pristine monoclinic HfO2(-111), recoil ejection of O from the surface, single recoil event of 10.97 eV, outermost O knocked outward at 0° to the surface normal, 2 O-Hf bonds to the substrate, 1.31 nm² supercell at 0 K by r2SCAN molecular dynamics -> vertical rise Δz of O at 56.59 fs 3.54 Å, vertical rise Δz of O at 69.07 fs 4.02 Å
V_ZnH_2 near the interface of amorphous Al2O3 on amorphous InGaZn4O7, z = 2.4 Å into amorphous InGaZn4O7, with z = 0 at interface 1 by HSE06 hybrid DFT (remark: one site in one model; shallow levels aren't counted) -> lowest-formation-energy charge state with the Fermi level at the valence band edge of amorphous InGaZn4O7 1 e, equilibrium defect charge in the n-type limit, E_F = E_C of amorphous InGaZn4O7 0.00 e
an isolated pair of neutral Sr and Ir atoms, lowest electronic state found, head-on collision, by centre-of-mass energy by scalar-relativistic ωB97M-V (remark: not checked against measurements) -> distance of closest approach at 300 eV 0.947 Å, distance of closest approach at 1000 eV 0.707 Å, distance of closest approach at 3000 eV 0.519 Å
diamond-cubic Ge, interstitial boron diffusion, path: the lowest for long-range travel, charge +1 by DFT (PBEsol) (remark: a rival form or path lies close; the same calculation in r2SCAN missed its lab check) -> migration volume (positive if pressure raises the barrier) 1.3 Å³, slope of migration energy vs. tensile biaxial strain in the (001) plane -6 meV/%, lower limit over orientations of the slope of hopping barrier versus tensile strain, uniaxial loading along [110] -24 meV/%, max. dE_m/dε over orientations (uniaxial stress ∥ [110], tensile ε > 0) 18 meV/%
Si(111), with one H on each top Si atom, etch step (*Si)GeH3 + H(g) → *Si• + GeH4(g) (H• breaking the last Ge-Si back bond, from the Ge side), 1.15 nm² cell by rev-vdW-DF2//r2SCAN+rVV10 (remark: r2SCAN+rVV10 missed its lab check on barriers; no saddle was found; semilocal DFT tends to lower or remove radicals' barriers) -> overall barrier height (greatest energy of any state above any preceding one, desorption steps included) 0.21 eV
the gas-phase reaction AsMeCl2 → AsCl2 + Me by ωB97M(2)//PBE0-D3(BJ) -> DH_298 (bond dissociation enthalpy) 270.5 kJ/mol
Si0.5Ge0.5(100)-(2×1), with one H on each dimer atom versus amorphous Al2O3 with 7.2 OH per nm², initial uptake of SiH2Cl2 with no inhibitor, partial pressure of the precursor: 10 Pa by transition-state theory on r2SCAN+rVV10 (no better than guessing on published processes) (remark: this method missed its lab check on sticking probabilities; first steps on ideal surfaces, not a film's selectivity; one patch of a glass that a learned potential made; the limits are for a further step that takes 1 s or no time; the slab has a lower form; this approach missed its lab check on selectivity; uptake on Al2O3 may be too high) -> lower limit of [log10 R_uptake(H-terminated SiGe) − log10 R_uptake(Al2O3)] at 400 °C -14.2, lower limit of [log10 R_uptake(H-terminated SiGe) − log10 R_uptake(Al2O3)] at 500 °C -12.7, lower limit of [log10 R_uptake(H-terminated SiGe) − log10 R_uptake(Al2O3)] at 600 °C -11.3, upper limit at 400 °C of the common logarithm of the rate of uptake on SiGe with H termination normalised to that on Al2O3 -12.1, upper limit at 500 °C of the common logarithm of the rate of uptake on SiGe with H termination normalised to that on Al2O3 -10.8, upper limit at 600 °C of the common logarithm of the rate of uptake on SiGe with H termination normalised to that on Al2O3 -9.7
pristine Ru(0001), tetrakis(tert-butoxo)hafnium adsorbed on a full inhibitor layer of 3-hexyne (bound by hexyne → C6H9* + ½ H2; 3.2 per nm²), 1.57 nm² supercell by r2SCAN+rVV10 (remark: not checked against measurements) -> energy change on adsorption of the intact molecule (negative if bound) -1.02 eV
amorphous InGaZnO4 cooled from the melt at 270 K/ps, O atom (neighbours Ga at 1.89 Å (which has 4 O), In at 2.06 Å (5 O), In at 2.07 Å (5 O); 2.47 Å from the defect) at interstitial H (charge -1; as H on metal; nearest metals Ga at 1.8 Å, Zn at 1.8 Å, Zn at 2.0 Å, Ga at 2.7 Å and In at 3.5 Å) by HSE06 on r2SCAN geometries (remark: such values missed their lab check; a learned potential made the glass; usually not the lowest form at this charge) -> ¹⁷O quadrupole coupling C_Q (eQV_zz/h) 6.47 MHz, quadrupolar asymmetry parameter η_Q 0.25
OH-terminated amorphous SiO2 (4.1 OH nm⁻²), reaction O-H* + Hf(OiPr)4 → O-Hf(OiPr)3* + iPrOH (Hf(OiPr)4 = tetraisopropoxohafnium) at a full inhibitor layer of bis(dimethylamino)dimethylsilane (bound by SiMe2(NMe2)2 + H* → SiC4H12N* + C2H7N; 2.1 per nm²), less one molecule per cell,, 1.45 nm² supercell, gas pressure 10 Pa by transition-state theory on ωB97M-V//r2SCAN+rVV10 (remark: not checked against measurements; an unconfirmed saddle; crowded by its periodic images; one patch of a glass that a learned potential made; the reference layer relaxed to a lower form; the slab has a lower form; with estimated vibrations) -> activation energy for reaction out of the adsorbed state from the Arrhenius equation at 250 °C 0.10 eV, log10 k_fwd (k_fwd in s⁻¹, adsorbed reactant) at 250 °C 10.5
AlN(0001) with a full mixed monolayer on the first-layer Al atoms (75% NH2, 25% NH3), band of the N-H stretch of hydrogen-bonded NH3 bonded to Al (the lower in wavenumber of 2 such; 3 modes per cell), cell area 1.0 nm² by r2SCAN+rVV10 (remark: the slab has an unscreened polarization field) -> intensity-weighted centroid of the harmonic frequencies 2950 cm⁻¹, harmonic band position after H → D exchange 2145 cm⁻¹
layered hexagonal (held flat) GaN with Nd on 4.17% of the cation sites, stress-free, one quasi-random Ga46Nd2N48 cell by HSE06 on r2SCAN+rVV10 geometries (remark: this method missed its lab check; 4f levels left out) -> computed energy gap (counting any defect levels) 2.57 eV
the (104)[010] symmetric tilt grain boundary in C11b WSi2 by r2SCAN meta-GGA (remark: not checked against measurements) -> GBE (grain boundary energy) 1.870 J/m2, grain boundary excess volume per unit area 0.22 Å
Ni2Si (Pnma) by r2SCAN meta-GGA (remark: not checked against measurements) -> bulk ballistic G/A along [010] (T = 300 K) 0.651 ×10¹⁵ S/m²
Si(CF3)2⁺ (rearranged structure) + CF3⁻ ion-pair channel of electron collisions with Si(CF3)3 in the gas phase by PBE0-D3(BJ)//ωB97X-D3(BJ) (remark: not checked against measurements) -> thermochemical threshold E_th(0 K) 8.51 eV
Mn adatom on free-standing 1L 1H-TaS2 with one top-face S atom exchanged for O by r2SCAN+rVV10 on rev-vdW-DF2 geometries (remark: not checked against measurements; assumes that the spin changes freely; noisy, as this method makes the sheet falsely magnetic) -> through-layer migration barrier for an atom landing on the upper face, relative to its landing site 3.51 eV, E_b(bottom→top) through the sheet, referenced to the landing site 3.47 eV
third intermediate in the aqueous cleavage of the Si-N bond of Si(NH2)3-N(SiH3)2 (a cluster model of silicon nitride) by water (helped by H2SO4), 3 further explicit waters, etchant at 1 mol/L, its parts already together, associative path; at this point: adduct by ωB97M-V/SMD//B3LYP-D4 -> Wiberg bond order between the central Si and the leaving N 0.45, charge of the central Si in Knizia's intrinsic atomic orbital scheme 1.74 e, net atomic charge of the leaving N from IAO population analysis -1.10 e, Si-O Wiberg bond order (new bond) 0.76
β-Si3N4 (P6_3/m), arsenic at the nitrogen position (As_{N}), N site surrounded by 3 Si atoms averaging 1.74 Å away, m_tot(q = -1) = 1 μB, m_tot(q = -2) = 0 μB, q = -2 not in its ground-state configuration by r2SCAN meta-GGA (remark: one charge is never the lowest (negative U); this method missed its lab check) -> trap level E_t − E_v (−/2−) 4.50 eV, trap depth E_c − E_t (−/2−) 0.49 eV
rutile cell of 12 TiO2 formula units with 2 Ti replaced with Dy and 1 O atom removed, minimum-energy configuration among those tried, relaxed to σ = 0, SG P1, ideal rutile axes a ≤ b, one domain, 0 K, constant strain by r2SCAN+rVV10 with PBEsol's Born charges and ε∞ (remark: this method missed its lab check; the rutile cell is partly reconstructed; the rutile cell can't hold a distortion that may lower it; the cell is polar, so this may be a frozen ferroelectric's response; undoped rutile TiO2 comes out much too soft) -> ε_r along c between E = −1 and +1 MV/cm 59.0, field-induced polarization at 1 MV/cm along c (stiffer field polarity) 4.24 μC/cm², energy storage density at 1 MV/cm in the stiffer direction along the c axis 2.07 J/cm³, ΔP_c at 1 MV/cm (E ∥ c, softer sense) 6.03 μC/cm², energy stored per unit volume at 1 MV/cm with the field along c in the more easily polarised sense 3.35 J/cm³
surface reaction BH3_ads → BH2_ads + H_ads on Mo(110) with 6.2 × 10¹⁴ cm⁻² of preadsorbed Br, surface cell area 1.12 nm² by optB88-vdW//rev-vdW-DF2 (remark: the same calculation in rev-vdW-DF2 missed its lab check on clean surfaces' barriers) -> activation barrier relative to the adsorbed reactant 0.24 eV, reverse E_a relative to isolated adsorbed products 0.48 eV, ΔE_a,app (covered − clean), with gas-phase reference states 0.46 eV
Si–O bond cleavage by HF in the low-k organosilicate cluster model Si(CH3)2(OH)-OSiH3 in aqueous solution, extra explicit waters: 3, etchant: 1 M, mechanism: associative by ωB97M-V/SMD//B3LYP-D4 (remark: this method missed its lab check; in ωB97M-V/SMD it lies below a neighboring minimum, so is no barrier from that side) -> relative Gibbs energy of TS2 (hydrogen transfer, 25 °C, separated reactants as zero) 71.1 kJ/mol, free energy of the third transition state (Si-O bond breaking with hydrogen transfer) with respect to the isolated reactants at 25 °C 71.0 kJ/mol
gas-phase dissociation Cu(acac)(CO) → Cu(CO) + acac, acac: acetylacetonato by PBE0-D3(BJ)//ωB97X-D3(BJ) (remark: not checked against measurements) -> energy required to break the bond at T = 0 K 4.33 eV
interstitial Sn in amorphous Ta36Si14N50, relaxed from the largest voids, site-averaged by PBEsol on r2SCAN geometries (remark: the same calculation in r2SCAN missed its lab check; a learned potential made the glass; other atoms move most in some hops; the glass settled further at some sites; single hops understate the barrier to diffusion) -> activation energy of the lowest-barrier elementary jump 2.34 eV, solution energy at the easiest hop's saddle against bulk Sn 3.68 eV
OH-terminated amorphous Al2O3 (7.2 OH nm⁻²), reaction O-H* + BCl3 → O-BCl2* + HCl, 1.11 nm² supercell, gas pressure 10 Pa by transition-state theory on r2SCAN+rVV10 (remark: this method missed its lab check on sticking probabilities; a lower path may exist; one patch of a glass that a learned potential made; other bonds change too; the saddle may be that of another motion; the slab has a lower form; with estimated vibrations) -> log10 k_r (reverse reaction, k_r in s⁻¹) at 250 °C 7.5, log10 of the reaction probability at 250 °C 0.0
wurtzite Al0.67Sc0.33N doped with 8.33% In on the cation sites, no applied stress, one SQS realization with cell contents Al28Sc16In4N48 by r2SCAN+rVV10 -> Bader charge of Al (average) 2.49 e, Bader charge of Sc (average) 1.88 e, Bader charge of In (average) 1.53 e, Bader charge of N (average) -2.21 e
gaseous ZnEt(NiPr2), name: (diisopropylamido)(ethyl)zinc by B2GP-PLYP-D3(BJ)//ωB97X-D3(BJ) (remark: not checked against measurements) -> vertical IP 7.24 eV, adiabatic ionization energy 6.98 eV
amorphous In-Ga-Zn oxide (In:Ga:Zn = 2:2:1), Ga atom (bonded to 5 O at 1.84 to 2.16 Å), defect-free, quenched sample 7 by LAK on r2SCAN geometries (remark: such values missed their lab check; a learned potential made the glass) -> ⁷¹Ga quadrupolar coupling constant C_Q 13.8 MHz
the reaction NCCHO* → CHCN* + O* on Cu(111) by r2SCAN+rVV10//rev-vdW-DF2 (remark: the same calculation in rev-vdW-DF2 missed its lab check) -> activation barrier relative to the adsorbed reactant 1.10 eV, transition-state energy relative to the gas-phase reactant -0.02 eV
gas-phase dissociative ionization e⁻ + ZnHPh → ZnH + Ph⁺ + 2 e⁻ by r2SCAN-D4//ωB97X-D3(BJ) (remark: not checked against measurements) -> thermochemical threshold E_th(0 K) 11.50 eV
Hf substituting for Al at the 180° domain wall on (21-30) in wurtzite AlN, IDB* with kinks every 2½ cells, wall stepping by motion of these kinks, +4% biaxial strain perpendicular to the polar axis, charge state +1, one defect per 83 Å² of wall area by HSE06 on r2SCAN+rVV10 geometries (remark: not checked against measurements; uncorrected for its images' field, which can attract the wall) -> activation energy for the domain wall to step through the defect (easier direction) 0.431 eV, E_b (wall step through the defect, harder direction) 0.436 eV, ΔE_barrier for the DW to pass the defect, overall, easier direction 0.800 eV, overall activation energy for the domain wall to cross the defect, harder direction 0.811 eV
cubic BAs, yttrium at the boron position (Y_{B}), neutral, Y relaxed off-center, resembling a vacancy-interstitial pair by PBEsol (partly with r2SCAN force constants) + T-matrix and Boltzmann transport (remark: the same calculation in r2SCAN missed its lab check; from a small supercell, whose images affect the defect strongly) -> k_L (300 K, defect conc. 1e17 cm⁻³) 1220 W/m·K, κ_L at 300 K with 1 × 10¹⁸ defects/cm³ 959 W/m·K, lattice thermal conductivity at 300 K for a defect concentration of 1 × 10¹⁹ cm⁻³ 360 W/m·K, phonon thermal conductivity at 300 K and a defect density of 1 × 10²⁰ cm⁻³ 92.8 W/m·K
Gd-doped tetragonal (P42/nmc) ZrO2 with Gd on 12.5% of cation sites and compensating vacancies on 3.12% of O sites, lattice-matched to the polar phase's (111) plane under -2% biaxial strain, own minimum-energy orientation, cation disorder from a single Zr28Gd4O62 SQS by HSE06 on r2SCAN+rVV10 geometries (remark: not checked against measurements; the tetragonal cell is distorted, and is tetragonal only on average; 4f levels left out) -> computed energy gap (counting any defect levels) 5.55 eV